Computed values

When NiPt3Fe2 (P4/mmm, #123) is calculated with vdW-DF-C09, the net magnetic moment μ is 1.22 Bohr magnetons per atom. When Sb substituting for P (next to 1 Al, 2 Ga and 1 In) in InGa4Al3P8 (P-42m) (1 in 16) is calculated with r2SCAN+D3(BJ)-ATM, the substitution energy E_sub is 1.19 eV. When OsOCl2 (Immm, #71) is calculated with mBEEF, the D(E) averaged from about 0.4 eV below to about 0.4 eV above EF is 0.194 states/eV per atom. When Ti2W10AlCu3 (Fmm2) is calculated with HSE, the D(E) averaged from about 0.4 eV below to about 0.4 eV above EF is 0.732 states/eV per atom and the mixing energy relative to TiW5Al2 and TiW5Cu2 in the P-4m2 structure is 14.34 meV atom⁻¹. When PdAuCuSn4 (P2/m) is calculated with PET-MAD-S 1.6 (machine-learned potential), the formation energy is -0.16 eV per atom. When strontium incorporated on the rubidium sublattice (SrRb) (site 2 of 2) in Rb4CsBr5 (Immm, #71) (site fraction 1/12) is calculated with DFT-LDA, the theoretical widest gap in the density of states around EF is 4.108 eV and the theoretical electronic gap between occupied and empty levels is 0.000 eV. We ran optB88-vdW on a neutral Sn-on-Ru antisite in La3Ru2Sn7 (P2/m) (24-atom cell, from the pure elements) (remark: doubtful: it includes the strain energy of another functional's geometry) and found that its defect formation energy is 2.05 eV. When Bi2SbTe4 (Imma, #74) is calculated with GGA-PBEsol, the D(E) averaged from about 0.4 eV below to about 0.4 eV above EF is 0.371 states/eV per atom and the mixing energy relative to Bi3Te4 and Sb3Te4 in the Cmmm structure is -1.976 meV atom⁻¹. We ran DFT-LDA on a neutral nitrogen vacancy (VN) (next to 3 Sc and 1 Sn) in SnZnSc2N4 (Pm, #6) (periodic cell with 32 atoms) (remark: doubtful: the moment doesn't fit the electron count, so bands are partly filled on this k-mesh) and found that its theoretical widest gap in the density of states around EF is 1.039 eV and its theoretical electronic gap between occupied and empty levels is 0.000 eV. When a neutral Sc vacancy (next to 8 Ag and 6 Sc) in Mg2Sc3Ag3 (C2/m) (32-atom cell, from the pure elements) is calculated with HSE (remark: doubtful: it includes the strain energy of another functional's geometry), the defect formation energy is 1.83 eV. As measured, PuI3 (Cmcm) has a formation enthalpy of -133 kcal/mol, or -1.44 eV/atom (298 K). When PuI3 (plutonium(III) iodide) (Cmcm, #63) is calculated with PET-OMat-S (machine-learned potential) (remark: doubtful: it includes the strain energy of another functional's geometry), the formation energy is -1.26 eV per atom. When a (100)-oriented film of Zn3Ru (thickness ~7 Å, Li replacing the outermost Zn atoms) is calculated with HSE (remark: doubtful), the work function Φ is 3.20 eV. When Ti2HfC3 (I4/mmm, #139) is calculated with DFT-LDA, the D(E) averaged from about 0.2 eV below to about 0.2 eV above EF is 0.144 states/eV per atom. When arsenic incorporated on the bismuth sublattice (AsBi) in BiRh3Mg3 (R-3m, #166) (site fraction 1/4) is calculated with TM, the D(E) averaged from about 0.4 eV below to about 0.4 eV above EF is 0.433 states/eV per atom. We ran GGA-PBEsol on the (110) surface of Ca2AuN (Cmcm) (3.4 Å film) and found that its surface energy σ is 0.88 J/m^2. When Ga substituting for Pt (next to 3 Pt and 3 Te) in Pt2Te3 (C2/m) (1 in 12) is calculated with optB88-vdW, the D(E) averaged from about 0.4 eV below to about 0.4 eV above EF is 0.350 states/eV per atom.